H24 Ni7 Sr8 in I4/mmm | DFT (r2SCAN) | least plasma energy over polarisations 3.10 eV | ratio of the second-greatest to the greatest of the three principal plasma energies 1 | share of sunlight that a flat surface absorbs 52 % | transmittance of daylight through a film 200 nm thick 3 % | plasmonic quality −ε1/ε2 at 555 nm 0.00 | reflectance at 555 nm 11 %
ZrSn2O6 in Cmmm, (100) surface | DFT (r2SCAN) | surface energy 1.30 J/m²
B1 H1 O1 Xe1 in R3m | hybrid DFT (HSE06) | computed least direct gap 3.67 eV | computed band gap with spin-orbit coupling 3.34 eV
Pd6Ga2S9 in F222 | DFT (r2SCAN) | computed least direct gap 0.94 eV
Cu2 Ga1 Li1 O8 Ti2 in Imm2 | r2SCAN+U | lowest optical vibration at Γ 93 cm⁻¹
gallium antimonate in P-421m | r2SCAN+rVV10 | shear modulus 111 GPa | Young's modulus 286 GPa
ZnBeO2 in Pna21, wavelength: 193, thickness: 1200, diameter: 40, bias: 3, gap: HSE06, bands: semilocal | AMSET (on r2SCAN's bands) | mobility of electrons in the photodiode 159.6 cm²/(V s) | mobility of holes in the photodiode 11.0 cm²/(V s)
Al1 N8 Zr6 in Fm-3m | r2SCAN, for the best-conducting or the mean polarisation | energy of the lowest plasmon for the best-conducting or the mean polarisation 1.94 eV
C1 Nb3 in Pmmn | DFT (r2SCAN) | shear modulus 91 GPa | Young's modulus 238 GPa
skutterudite nickel triphosphide | DFT (r2SCAN) | density 4.25 g/cm³ | energy above competing phases -5 meV/atom | cohesive energy 4.04 eV/atom | states at Fermi level 0.49 per eV per atom [experimental value: density 4.16 g/cm³ (pycnometry)]
Ca9 Hg11 O20 in P-1, (1-10) slab | DFT (r2SCAN) (remark: may be polar) | surface energy 0.66 J/m²
Be1 Hg1 Te2 in I-42d, carriers: holes | PBEsol, with HSE06's band energies | hole mobility from full matrix elements, along the best axis 160 cm²/(V s) | hole mobility in the basal plane, where the crystal is tetragonal, trigonal or hexagonal 160 cm²/(V s) | hole mobility along c, where the crystal is tetragonal, trigonal or hexagonal 160 cm²/(V s) | weighted hole mobility 63 cm²/(V s) | momentum relaxation time of holes 40 fs | size of the Seebeck coefficient with 10¹⁸ holes per cm³, by that model 420 μV/K
Li2LuCu2Te4 in P-3m1 | optB86b-vdW | volume 23.7 Å³ per atom
As2 O9 Si3 in P-62c | DFT (r2SCAN) | net magnetic moment 0.00 μB per atom
ZrTa3NbN6 in P6322 | DFT (r2SCAN) | shear modulus 187 GPa | Young's modulus 461 GPa
Li2SnS2 in P-3m1 | r2SCAN, of the electrons alone, at long wavelengths | birefringence 0.219 | refractive index 2.647
Ag1 Al1 Cd1 Cu1 Se4 in I-4 | r2SCAN+rVV10 | volume 24.1 Å³ per atom
Fe2 O4 Sr1 in Cmc21, temperature: 300 | Boltzmann equation in PET-OMat, on a structure that the potential relaxed and DFT didn't | share of the lattice thermal conductivity that is tunnelling between modes at 300 K by the Boltzmann equation in a learned potential 53.81 % | share of the heat-carrying phonons' scattering that is by four-phonon collisions at 300 K by the Boltzmann equation in a learned potential 16.9 % | free path beyond which half of the heat is carried at 300 K by the Boltzmann equation in a learned potential 2.1 nm | lattice thermal conductivity along a at 300 K by the Boltzmann equation in a learned potential 0.97 W/(m K) | lattice thermal conductivity along b at 300 K by the Boltzmann equation in a learned potential 1.00 W/(m K) | lattice thermal conductivity along c at 300 K by the Boltzmann equation in a learned potential 1.11 W/(m K)
Co1 O8 Sn1 Ta2 in Cmmm | PBEsol, on the structure from r2SCAN+U | electronic permittivity in PBEsol 6.35
La4 S1 Se3 in Pm-3m | r2SCAN+rVV10 | shear modulus 37 GPa | Young's modulus 95 GPa
C10H2F3 in Amm2 | DFT (r2SCAN) | volume 9.5 Å³ per atom
Co1 Mn1 O3 in R-3 | r2SCAN+U | net magnetic moment 0.00 μB per atom [experimental value: saturation moment per atom 0.14 μB (ilmenite, approximate, per formula unit)]
ZnIn5Sn2O12 in I212121 | DFT (r2SCAN) | contrast of the reflectance between polarisations at 633 nm 0 points | mean ε2 of the transitions between bands from 800 to 2500 nm 0.6 | mean absorption of a small sphere in water from 700 to 1350 nm 27.4 μm² per μm³ | mean absorption of a small sphere in water from 400 to 700 nm 0.8 μm² per μm³
In1 N1 O1 Zn1 in P3m1 | hybrid DFT (HSE06) | computed least direct gap 1.10 eV | computed band gap with spin-orbit coupling 1.09 eV | density 6.28 g/cm³ | energy above competing phases 94 meV/atom
SrNiH3 in Pm-3m, (221) surface, no spin | DFT (r2SCAN) (remark: perhaps lowered by a distortion) | surface energy 0.81 J/m²
Na6 Ni3 Si34 in R-3m | hybrid DFT (HSE06) | formation energy -0.05 eV per atom
Ba3 Ca4 Li1 in R-3m | DFT (r2SCAN) | bulk modulus 11 GPa
Ge2 Rh1 in Fm-3m | r2SCAN, from the Fermi surface | mean plasma frequency 6.33 eV
MnAu7 in Fm-3m | DFT (r2SCAN) | density 17.13 g/cm³ | energy above competing phases 43 meV/atom | cohesive energy 3.48 eV/atom
Co1 Ge1 Nb2 O8 in C2/m | r2SCAN+U | volume 10.9 Å³ per atom
β-boron oxide | Slack's formula on r2SCAN's elastic constants | lattice thermal conductivity at 300 K by Slack's formula 112.2 W/(m K) [experimental value: B2O3 (amorphous): thermal conductivity 0.52 W/(m K) (298 K, hot-wire)]
Ga2 Na1 Zn9 in I41/amd, (001) slab | DFT (r2SCAN) | surface energy 0.77 J/m²